Within rev-vdW-DF2, Al(CH3CH(CH2)CH3)I adsorbed on Al-terminated θ-CuAl2(001) is found to have a shortest adsorbate-surface Al-Al bond length of 2.60 angstrom, a closest I(ads)–Al(surf) contact of 2.79 angstrom, a d(Al–C) in the adsorbate of 2.00 angstrom, a maximum C–C bond distance in the adsorbate of 1.54 angstrom and a d(Al–I) in the adsorbate of 2.73 angstrom.

Within rev-vdW-DF2, Al(N(CH3)2)2Cl adsorbed on Al/Sc-terminated Al3Sc(111) is found to have a shortest adsorbate-surface Al-Al bond length of 2.72 angstrom, a closest Al(ads)–Sc(surf) contact of 2.95 angstrom, a closest N(ads)–Sc(surf) contact of 2.37 angstrom, a closest N(ads)–Al(surf) contact of 2.09 angstrom, a longest Al–N bond in the adsorbed species of 1.94 angstrom and a d(C–N) in the adsorbate of 1.48 angstrom.

Al(C₂H₅)₃ surface species on a RuAl(100) slab with aluminum termination was studied in rev-vdW-DF2, where its shortest adsorbate-surface Al-Al bond length equals 2.59 angstrom, its closest Al(ads)–Ru(surf) contact equals 2.63 angstrom, its closest C(ads)–Al(surf) contact equals 2.26 angstrom, its longest Al–C bond in the adsorbed species equals 2.20 angstrom and its maximum C–C bond distance in the adsorbate equals 1.54 angstrom.